First-principles data

Q: What does mBEEF give for V_As^{0} (6-fold site) in Ca2CdAs2 (space group Cmc2_1) (30-atom cell, from the pure elements) (remark: doubtful: it includes the strain energy of another functional's geometry)?
A: The energy of formation is 2.55 eV.

Q: What does GGA-PBEsol give for V_S^{0} in AgS2 (space group Pa-3) (24-atom cell, S-rich)?
A: The energy of formation is 1.21 eV.

Q: What does DFT-LDA give for Li_i^{0} in Sr4P2ClBr (space group P2/m) (32-atom cell, from the pure elements) (remark: doubtful: it includes the strain energy of another functional's geometry)?
A: The energy of formation is 0.58 eV.

Task: estimate the vdW-DF result for V_Se^{0} (site 2 of 3) in Pt4SSe3Te4 (space group Pm) (24-atom cell, from the pure elements) (remark: doubtful: it includes the strain energy of another functional's geometry).
Answer: energy of formation 0.97 eV

Q: What does HSE give for a neutral C interstitial in Ti3Mo3Al2 (space group R32) (32-atom cell, from the pure elements) (remark: doubtful: it includes the strain energy of another functional's geometry)?
A: The energy of formation is 0.69 eV.

Task: estimate the GGA-PBEsol result for Sn_Ge^{0} (site 4 of 5) in SnGe7Se7Te (space group Pmm2) (32-atom cell, from the pure elements).
Answer: energy of formation -0.03 eV

Q: What does GGA-PBEsol give for a neutral Hf vacancy in Ba2HfSe4 (space group P21/m) (28-atom cell, from the pure elements)?
A: The energy of formation is 5.16 eV.

Task: estimate the r²SCAN+rVV10 result for V_S^{0} in tavorite LiFeSO4F (space group P-1) (32-atom cell, from the pure elements) (remark: doubtful: it includes the strain energy of another functional's geometry).
Answer: energy of formation 5.82 eV